Computed values

W<sub>11</sub>Al<sub>4</sub> intermetallic (P-1), (0 3 2) surface plane
functional: DFT (r2SCAN)
work function: 5.0 eV

Cu<sub>2</sub>Au<sub>3</sub> intermetallic (I4/mmm), (1 0 5) surface plane
functional: DFT (r2SCAN)
work function: 5.0 eV

yttrium indium telluride (Y<sub>5</sub>InTe<sub>4</sub>) (Immm), (0 1 0) surface plane
functional: r2SCAN+rVV10
work function: 3.4 eV

hafnium tantalum carbide (HfTa<sub>2</sub>C<sub>2</sub>) (Immm), (0 0 1) surface plane
functional: DFT-PBEsol
work function: 2.8 eV

Fe<sub>8</sub>Co intermetallic (I4/mmm), (1 0 0) surface plane
functional: DFT (r2SCAN)
work function: 3.7 eV

niobium gallium antimonide (Nb<sub>5</sub>GaSb<sub>2</sub>) (I4/mcm), (1 0 1) surface plane
functional: DFT (r2SCAN)
work function: 4.1 eV

Ti4VGe3 (P-31m), (10-12) surface
functional: DFT (r2SCAN)
work function: 4.3 eV

Ta3Mo (Immm), (110) surface
functional: DFT (r2SCAN)
work function: 4.2 eV